{"compound": "C/MoSi2(110) (atomic adlayer, tetragonal substrate, Mo/Si termination)", "system": "cell cross-section 1.25 nm^2", "method": "RPBE//rev-vdW-DF2", "remark": "not checked against measurements; lies above a mixture of thinner and denser layers in rev-vdW-DF2", "integral formation energy per adsorbate at 4.8 nm⁻², CH4(g)/H2(g) references [eV]": 2.36}
{"compound": "the aqueous cleavage of the Si-N bond of Si(CH3)(NH2)2-NHSiH3 (a cluster model of SiCN) by HF", "system": "3 further explicit waters, etchant at 1 mol/L, associative path", "method": "ωB97M-V/C-PCM//B3LYP-D4", "remark": "this method missed its lab check; probably overstates the barrier, as another protonated group would leave first; ωB97M-V's Si-N barriers are far below those from measured etch rates", "Gibbs energy of activation at 25 °C taken as the largest increase from the reactants or any preceding minimum on or off the reaction path [kJ mol⁻¹]": 71.6, "log10 of the pseudo-first-order Eyring rate constant per bond in s⁻¹ at 25 °C and 1 mol/L etchant": 0.2}
{"compound": "gaseous dmae⁺", "system": "singlet, rearranged, cation of: 2-dimethylaminoethoxyl radical", "method": "ωB97X-D3(BJ)", "Hirshfeld charge of the nitrogen atom [e]": 0.04, "Hirshfeld charge of the oxygen atom [e]": -0.23}
{"compound": "fragmentation of gas-phase Sn(GeH3)Cl3⁺ to GeH3⁺ and neutral SnCl3", "method": "ωB97M-V//ωB97X-D3(BJ)", "remark": "not checked against measurements", "0 K dissociation energy [eV]": 0.71}
{"compound": "shorted metal-ferroelectric-metal structure of Pca2_1 HfO2(001) with Re(0001) as top and bottom electrodes", "system": "8 cation planes thick, hcp Re strained to fit the film, abrupt single-domain model, polarization counted from cubic fluorite, planes counted from the interface that the polarization points away from", "method": "r2SCAN+rVV10", "remark": "not checked against measurements; the electrode is strained by up to 5.3%", "layer-resolved density of states at EF for cation layer 7 [per eV per cation]": 0.0050, "layer-resolved density of states at EF for cation layer 8 [per eV per cation]": 0.14}
{"compound": "Ge(111) surface with each topmost Ge atom bonded to one H atom", "system": "etch step (*Ge)SiHF2 + HCl(g) → *GeH + SiHClF2(g) (HCl breaking the last Si-Ge back bond), supercell cross-section 1.25 nm²", "method": "HSE06-D3(BJ)//r2SCAN+rVV10", "remark": "its k-points omit Γ, so the gap may be too wide", "calculated electronic gap of the starting thin slab model, counting surface states [eV]": 1.82, "highest occupied level of the slab relative to the vacuum level before reaction [eV]": -5.07, "slab LUMO energy vs. vacuum before the reaction step [eV]": -3.26, "calculated transition-state bandgap of the thin slab with surface states [eV]": 1.82, "calculated electronic gap of the thin product slab (surface states included, no gas-phase products present) [eV]": 1.82, "highest occupied energy level of the slab relative to vacuum after the reaction step and removal of any gaseous product [eV]": -4.87}
{"compound": "Rh", "space_group": "Fm-3m", "system": "Re on Rh's site at the coherent twin boundary on (111)", "method": "DFT (r2SCAN)", "remark": "not checked against measurements", "ΔE_seg (site adjacent to the fault plane, nearest position, negative = segregation favored) [eV]": -0.069, "segregation energy at the lowest-energy site near the fault (negative = bound) [eV]": -0.075}
{"compound": "O vacancy–Cl complex near the amorphous Al2O3/bixbyite In2O3(001) interface", "system": "1.9 Å from interface 1 on the amorphous Al2O3 side", "method": "HISS", "remark": "one site in one model; includes a wider rearrangement of the stack; a lower structure may be missing; not checked against measurements", "defect passivation energy for atom exchange with Cl2 molecules at a mid-gap Fermi level in bixbyite-type In2O3 (negative when exothermic) [eV]": 0.88, "passivation reaction energy (negative if exothermic) from HCl, releasing 1/2 H2 (Fermi level at mid-gap of bixbyite In2O3) [eV]": 1.90}